DFT results

InAl2PSb2 (Imm2) was studied in DFT (PBEsol) (remark: doubtful), where its me* equals 0.09 m0. Within r2SCAN meta-GGA, hexagonal MgAu₂Ga (P6₃/mmc) is found to have an electronic density of states near the Fermi level (within about 0.4 eV) of 0.212 states/eV per atom. cubic BaSrGaNbO₆ (F4̄3m) ((1+1) SL) was studied in r2SCAN+rVV10 (remark: doubtful), where its me* equals 1.50 m0. trigonal Ag₂AuIn (P3m1) was studied in r2SCAN meta-GGA, where its electronic density of states near the Fermi level (within about 0.4 eV) equals 0.241 states/eV per atom. Within DFT (PBEsol), monoclinic CrIrCo (P2₁/m) is found to have a formation energy from the elements of -0.14 eV atom⁻¹. orthorhombic Hf₂ZrTaW₄Si₄ (Aem2) ((2+2) SL) was studied in PET-OMat-S (machine-learned potential), where its isotropic shear modulus μ (Hill approximation) equals 103.3 GPa, its isotropic Young's modulus in the Voigt–Reuss–Hill (VRH) scheme equals 264.8 GPa, its polycrystalline Poisson's ratio ν (Hill average) equals 0.282, its polycrystalline longitudinal elastic wave velocity vl equals 5.174 km s⁻¹, its speed of sound (shear waves, polycrystal) equals 2.849 km s⁻¹ and its Debye temperature from elastic constants equals 374.7 K. When Mo3Ge (Pm-3n) is measured, the formation enthalpy is -21 kJ/mol. Within SevenNet-0 (machine-learned potential), A15 Mo₃Ge (Pm3̄n) is found to have a formation energy from the elements of -0.27 eV atom⁻¹. Within DFT (PBEsol), hexagonal Ba₂Sr₂Pt₂AuZn (P6̄m2) ((2+2) SL) is found to have a volume of 35.2 Å^3/atom. Within HSE06 hybrid DFT, monoclinic Pd₂TeSeS₂ (P2₁) ((2+2) SL) is found to have a calculated E_gap of 1.54 eV. trigonal CuNi (P3̄m1) ((2+2) SL) was studied in PBEsol+DMFT, where its calculated E_gap equals 0.00 eV. Within HSE06 hybrid DFT, MoPt2-type VPt₂ is found to have a Debye temperature from elastic constants of 366.4 K. orthorhombic MoWCo₈Pt₂ (Pmn2₁) ((2+2) SL) was studied in DFT (PBEsol), where its electronic density of states near the Fermi level (within about 0.4 eV) equals 1.456 states/eV per atom, its DOS spin polarization near EF equals -44.01 % and its maximum local spin moment equals 0.805 μB.